DFT results

beryllium telluride (F-43m, #216), stretched along [100], otherwise unconstrained; r2SCAN (remark: past the first instability in r2SCAN); distance between the Be-Te neighbours that the load stretches most (at 45% tensile strain) 2.824 Å; distance between the Be-Te neighbours that the load stretches most (at 47.5% tensile strain) 2.849 Å; distance between the Be-Te neighbours that the load stretches most (at 50% tensile strain) 2.875 Å; distance between the Be-Te neighbours that the load stretches most (at 52.5% tensile strain) 2.895 Å